[DFT (r2SCAN)] interstitial H near the Si₄O₅N₂/Si(001) interface, 0.5 Å deep in the amorphous Si₄O₅N₂ measured from interface #1, number of Si bonds 1 for charge +1 e and 1 for charge -1 e (remark: one site in one model; includes a wider rearrangement of the stack; not converged with the cell's size; the same calculation in HSE06 missed its lab check): (+1/-1) charge transition level above the Si VBM = 0.25 eV
[HISS] Si2N• dangling-bond center near the nitrided SiO₂/Si(001) interface, depth in a-SiO₂ = 2.0 Å, relative to interface 2 (remark: one site in one model; the same calculation in HSE06 missed its lab check): (0/-1) charge transition level above the Si VBM = 0.05 eV
[hybrid DFT (HSE06)] N substituting for the Si atom at a dangling-bond site (three Si back bonds) near the HfO₂/Si(001) interface, 0.7 Å inside the Si from interface 2, where its bottom (001) surface meets HfO₂ (remark: one site in one model; a metastable level; its depth differs with its charge; this method missed its lab check): (-1/-2) charge transition level above the Si VBM = 0.82 eV
[hybrid DFT (HSE06)] near-interface N vacancy in Si₂N₂O/Si(001), 3.2 Å from interface 2 in a-Si₂N₂O, coordinated by 3 Si (remark: one site in one model; a metastable level; this method missed its lab check): (0/-1) charge transition level above the Si VBM = 0.88 eV, depth of the (0/-1) transition level below the Si conduction band edge = 0.25 eV, E(0/-1) − E_V, with E_V of amorphous Si₂N₂O = 2.55 eV, E_C − E_t (0/-1, a-Si₂N₂O) = 2.46 eV
[hybrid DFT (HSE06)] interstitial H near the Si₃N₄/Si(001) interface, 1.0 Å from interface 1 into the Si, q = +1: bonded to 1 N, q = -1: bonded to 1 Si (remark: one site in one model; this method missed its lab check): (+1/-1) charge transition level above the Si VBM = 0.84 eV, depth of the (+1/-1) transition level below the Si conduction band edge = 0.29 eV, E(+1/-1) − E_V, with E_V of amorphous Si₃N₄ = 2.35 eV, E_C − E_t (+1/-1, a-Si₃N₄) = 2.09 eV
[hybrid DFT (HSE06)] Si_2O≡Si dangling bond near the Si(001)/Al₂O₃ interface, 0.6 Å inside the Si from interface 2, where its bottom (001) surface meets Al₂O₃ (remark: one site in one model; this method failed its lab check): (+1/0) charge transition level above the Si VBM = 0.31 eV, depth of the (+1/0) transition level below the Si conduction band edge = 0.82 eV, E(+1/0) − E_V, with E_V of amorphous Al₂O₃ = 3.73 eV, E_C − E_t (+1/0, a-Al₂O₃) = 1.71 eV, (0/-1) charge transition level above the Si VBM = 0.51 eV, depth of the (0/-1) transition level below the Si conduction band edge = 0.62 eV
[DFT (r2SCAN)] O vacancy near the interface of HfO₂/SiO₂ on Si(001), site bound to 3 Hf in a-HfO₂, 3.5 Å away from interface 2, the first between SiO₂ and HfO₂ (remark: one site in one model; a metastable level in HSE06; the glass itself may hold the carrier; a nearby site is lower; a lower state of another sort isn't counted; the same calculation in HSE06 missed its lab check): (+1/0) charge transition level above the Si VBM = 0.67 eV
[TASK] O vacancy near the interface of Hf₀.₅Zr₀.₅O₂/SiO₂ on Si(001), 1.7 Å into the amorphous SiO2 from interface 3, the second interface of SiO2 with Hf0.5Zr0.5O2, at a site bonded to 2 Si (remark: one site in one model; one charge is only metastable; the same calculation in HSE06 missed its lab check): (+1/0) charge transition level above the Si VBM = -1.15 eV
[hybrid DFT (HSE06)] V_Ge near the interface of a pseudomorphic Si₀.₅Ge₀.₅ epilayer on Si(001), depth in Si₀.₅Ge₀.₅ = 2.1 Å relative to interface 1, first-shell neighbours 2×Ge, 2×Si (remark: one site in one model; this method missed its lab check): (-1/-2) charge transition level above the Si VBM = 0.96 eV, depth of the (-1/-2) transition level below the Si conduction band edge = 0.17 eV
[HISS] Si dangling bond (two Si and one O back bonds) near the interface of ZrO₂ on Si(001) with a SiO₂ interlayer, distance from interface 1 0.6 Å, within Si, upper (001) face adjoining SiO₂ (remark: one site in one model; the same calculation in HSE06 failed its lab check): (+1/0) charge transition level above the Si VBM = 0.51 eV